Calculated properties

We ran LAK + Landauer transport on O in fcc Rh (at the Σ3 (111)[1-10] coherent twin STGB) (interstitially segregated, 1.33 solute atoms per square nanometre) (remark: the same calculation in r2SCAN missed its lab check on pure metals' clean boundaries; the solute hardly binds there; the solute's site lies off the boundary plane; may not be converged) and found that its RA_doped − RA_clean is 0.0816 fΩ m², its resistance-area product is 0.149 fΩ m², its 1 − T̄ (T̄ = mean electron transmission probability) is 25.0 % and its Landauer conductance divided by cross-sectional area is 1.679 ×10¹⁵ S/m².
When substitutional Si on the O site in corundum (Al2O3) is calculated with HSE06 (remark: an unsure finite-size correction; the host's gap may be too narrow), the (+6/+4) CTL above the VBM is 1.66 eV and the (+6/+4) CTL below the CBM is 6.45 eV.
We ran r2SCAN+rVV10 on the ligand transfer F* + Ga(NMe2)3 → NMe2* + GaF(NMe2)2, which hands NMe2 to a top Hf atom (originally bonded to 5 F and 1 O) on a-HfO2 with 6.7 F/nm² (1.19 nm² surface cell) (remark: one patch of a glass that a learned potential made; the product has a lower form; the surface is metastable, as it has a lower form) and found that its ZPE correction to the reaction energy (separated reactants → separated products) is 0.00 eV.
We ran RPBE-D3//r2SCAN+rVV10 on RuO4 adsorbate on a hydroxylated monoclinic ZrO2(-111) surface with a bridging OH coverage of 4.5 per nm² (molecular adsorption, coverage 0.75 nm⁻²) (remark: not checked against measurements; a bond of the surface opens) and found that its E_slab+ads − E_slab − E_ads,free is -0.71 eV.
When substitutional Sn on the Si site in β-Si3N4 (uncharged defects at 1E20/cm3, mean over crystal directions) is calculated with PBEsol (partly with r2SCAN force constants) + T-matrix and Boltzmann transport (remark: the same calculation in r2SCAN missed its lab check; may not be converged in the phonon mesh; this method makes the pure crystal's conductivity far too high), the defect-induced thermal resistivity at 300 K is 11 m K/kW.
We ran r2SCAN + harmonic transition-state theory on a Si dangling bond (backed by two N and one O) near the interface of Si4O5N2 on Si(001) (1.9 Å into the amorphous Si4O5N2 from interface 1, total charge 0, reaction: Si• + HCl → Si-Cl + H) (remark: one path at one site in one model; an end point may not be fully relaxed; only H's modes are counted, with one too many at the saddle; no tunnelling; not checked against measurements) and found that its hydrogen-to-deuterium isotope effect on the forward reaction rate at 125 °C is 2.5, its hydrogen-to-deuterium isotope effect on the forward reaction rate at 400 °C is 1.5, its kr,H/kr,D at 125 °C is 0.9 and its kr,H/kr,D at 400 °C is 1.0.
When the gas-phase dissociative ionization e⁻ + NbEtF4 → NbEtF3⁺ + F + 2 e⁻ is calculated with ωB97M-V//ωB97X-D3(BJ) (remark: not checked against measurements), the reaction threshold energy from thermochemistry at 0 K is 12.65 eV.
We ran G₀W₀@r2SCAN + r2SCAN relaxation energies on substitutional Re on the C site in 4H-SiC (site 2a, first coordination shell 4 × Si, average site–Si distance 1.89 Å) (remark: spin-orbit coupling matters here, and is left out; less sure for a partly filled d or f shell; the host's gap may be too narrow; not converged with the cell's size; not checked against measurements) and found that its (0/-1) CTL above the VBM is 2.59 eV.
When F_O in amorphous In-Ga oxide (In:Ga = 1:1) (O site originally coordinated by two Ga (1.88, 1.93 Å) and one In (2.17 Å), Fermi level at the CBM, referenced to ½F2 and ½O2) is calculated with r2SCAN (remark: a learned potential made the glass; not checked against measurements; one site in one model; includes a lasting rearrangement of the glass), the energy of formation for charge state +1 is -1.29 eV and the energy of formation for charge state -1 is 1.32 eV.
We ran RPBE ΔSCF on r2SCAN+rVV10 geometries on a Co atom (in C10H10Co2O4; bonded to 3 C and Co, and to 4 Ir of the surface) of reacted dicobalt hexacarbonyl tert-butylacetylene (split into C10H10Co2O4 (on Ir), CO (on Ir and O) and CO2 (with O from the slab, with no bond to the surface)) on Ir(111), with a quarter layer of O in fcc hollows (2×2) (coverage 0.98 per nm²) (remark: its lab check passed, but had no case like this; its calibration, in a metal, may not carry over; other products may be lower; less sure for a transition metal in a compound) and found that its Co 2p3/2 core-level binding energy relative to EF (calibrated against one experimental peak) is 778.93 eV.
We ran LAK on C36 NbZn2 (P63/mmc) (r2SCAN structure) and found that its ρλ along the a axis at constant λ is 31.0 ×10⁻¹⁶ Ω m², its ρ₀λ product along c (constant mean free path approximation) is 27.7 ×10⁻¹⁶ Ω m² and its ρ×λ figure of merit (constant mean free path, from the isotropic average of the conductivity tensor) is 29.8 ×10⁻¹⁶ Ω m².
When polar o-ZrO2 with 18.8% of the cations replaced by Lu and 4.69% of the O sites left vacant as compensation (0 GPa, Zr26Lu6O61 quasirandom supercell, single configuration, single domain, 1-axis on the long axis, 3-axis on the polarization vector as defined from cubic fluorite) is calculated with HSE06 (remark: not checked against measurements; the polar phase is strongly distorted), the elastic modulus C44 is 64 GPa, the elastic modulus C55 is 59 GPa and the elastic modulus C66 is 68 GPa.